Calculated properties

transition-state theory on HSE06-D3(BJ)//r²SCAN+rVV10 gives the reaction O-H* + HfCl4 → O-HfCl3* + HCl at a full inhibitor layer of 1,3-dimethylimidazol-2-ylidene (bound by IMe + H* → C5H9N2*; 0.8 per nm²) on a-HfO2 (6.7 OH/nm²) (1.19 nm² cell, gas at 10 Pa) (remark: not checked against measurements; from a constrained structure, not a true saddle; one patch of a glass that a learned potential made; the products lie above the transition state; with estimated vibrations) a Arrhenius activation energy of the reaction from the adsorbed state (250 °C) of 1.45 eV, a log10 of the rate constant of the reaction from the adsorbed state in s⁻¹ (250 °C) of -0.8 and a log10 of the reaction probability per collision (250 °C) of 0.0. transition-state theory on r²SCAN+rVV10 gives MoCl5 adsorbed on a full inhibitor layer of butanethiol (bound by BuSH → C4H9S* + ½ H2; 5.9 per nm²), less one molecule per cell, on pristine Cu(100) (1.01 nm² cell, gas at 10 Pa) (remark: not checked against measurements; it binds more strongly between the inhibitors; the adsorbed precursor is ionized, so this holds only at about one per cell; the reference layer relaxed to a lower form; with estimated vibrations) a log10 of the equilibrium fractional coverage by the intact molecule, ignoring reactions (400 °C) of -0.1. r²SCAN+rVV10 predicts that H2 adsorbed on a full inhibitor layer of CF3COOH (bound by CF3COOH + OH* → C2O2F3* + H2O; 3.4 per nm²) on a-SiO2 (4.1 OH/nm²) (1.45 nm² cell) (remark: one patch of a glass that a learned potential made; the slab has a lower form) has a shortest distance from the molecule's H to the surface's O of 2.82 Å and a net Bader charge of the adsorbed molecule of 0.01 e. optB88-vdW//r²SCAN+rVV10 predicts that the reaction [CH3O3S]* + MoCl5 → Cl* + [CH3O3S]MoCl4* at a full inhibitor layer of methanesulfonic acid (bound by MeSO3H → CH3SO3* + ½ H2; 5.6 per nm²) on bare TiN(100) (1.78 nm² cell) (remark: not checked against measurements; from a constrained structure, not a true saddle) has a transition-state energy (relative to the separated reactants) of 3.61 eV. transition-state theory on optB88-vdW//r²SCAN+rVV10 gives the reaction O-H* + RuO4 → O-RuO3(OH)* on GaN(0001) with three OH and one H2O per four surface Ga atoms (1.05 nm² cell, gas at 10 Pa) (remark: r2SCAN+rVV10 missed its lab check on sticking probabilities; a higher saddle may lie on the way; a lower path may exist; other bonds change too; the polar slab has an unscreened field; the slab has a lower form) a Arrhenius activation energy of the reaction from the adsorbed state (250 °C) of 0.88 eV, a log10 of the rate constant of the reaction from the adsorbed state in s⁻¹ (250 °C) of 2.3, a log10 of the reverse rate constant in s⁻¹ (250 °C) of 10.9 and a log10 of the forward rate per site in s⁻¹, ignoring the reverse reaction (250 °C) of -5.7. r²SCAN+rVV10 predicts that the reaction RuO4 → RuO4* (between the inhibitors) at a full inhibitor layer of butanoic acid (bound by nPrCOOH → C4H7O2* + ½ H2; 6.3 per nm²) on pristine Ru(0001) (1.57 nm² cell) (remark: not checked against measurements; the inhibitors move aside, over an unknown barrier) has a reaction energy (from the separated reactants to the adsorbed products) of -3.04 eV. transition-state theory on r²SCAN+rVV10 gives the reaction MoO2Br2 → MoO2Br2* (between the inhibitors) at a full inhibitor layer of butanethiol (bound by BuSH → C4H9S* + ½ H2; 6.1 per nm²), less one molecule per cell, on bare W(110) (1.48 nm² cell, gas at 10 Pa) (remark: not checked against measurements; from a constrained structure, not a true saddle; the adsorbed precursor is ionized, so this holds only at about one per cell; the inhibitors move aside, over an unknown barrier; the reference layer relaxed to a lower form; the top may be a constrained point on the way into the layer; with estimated vibrations) a log10 of the prefactor of the reaction from the adsorbed state in s⁻¹ (400 °C) of 12.2 and a log10 of the rate constant of the reaction from the adsorbed state in s⁻¹ (400 °C) of 7.5. optB88-vdW//r²SCAN+rVV10 predicts that the reaction O-H* + Ru(dmbd)(CO)3 → O-Ru(CO)3(dmbd·H)* (Ru(dmbd)(CO)3 = tricarbonyl(2,3-dimethylbutadiene)ruthenium) on Si(100)-(2×1):OH,H (one pair per dimer, OH confined to one side of the dimer row) (1.18 nm² cell) (remark: r2SCAN+rVV10 missed its lab check on barriers; the saddle may be that of another motion) has an activation barrier (from the adsorbed state) of 1.33 eV and a transition-state energy (relative to the separated reactants) of 0.48 eV.